* tetragonal Y2MgHfN (space group P4/mmm): r²SCAN mean Bader charge (Y) 1.26 e, mean Bader charge (Mg) 0.35 e, mean Bader charge (Hf) -0.79 e, mean Bader charge (N) -2.09 e
* Ca2TiO4 (space group P21/c): r²SCAN mean Bader charge (Ca) 1.60 e, mean Bader charge (Ti) 2.16 e, mean Bader charge (O) -1.34 e
* L10 FePt (space group P4/mmm): r²SCAN mean Bader charge (Fe) 0.78 e, mean Bader charge (Pt) -0.78 e
* tetragonal Tl2PtBrCl5 (space group I4mm): r2SCAN+rVV10 mean Bader charge (Tl) 0.78 e, mean Bader charge (Pt) 1.00 e, mean Bader charge (Br) -0.31 e, mean Bader charge (Cl) -0.45 e
* cubic Sc6Ir7Al16 (space group Fm-3m): r²SCAN mean Bader charge (Sc) 1.45 e, mean Bader charge (Ir) -5.20 e, mean Bader charge (Al) 1.73 e
* hexagonal V3MoS6 (space group P6322): r²SCAN mean Bader charge (V) 1.40 e, mean Bader charge (Mo) 1.32 e, mean Bader charge (S) -0.92 e
* monoclinic C42H22N8O2 (space group C2): r2SCAN+rVV10 mean Bader charge (C) 0.23 e, mean Bader charge (H) 0.12 e, mean Bader charge (O) -1.22 e, mean Bader charge (N) -1.23 e
* tetragonal Mg2Rh5ZnB2 (space group P4/mbm): r²SCAN mean Bader charge (Mg) 1.63 e, mean Bader charge (Rh) -0.71 e, mean Bader charge (Zn) 0.29 e, mean Bader charge (B) 0.01 e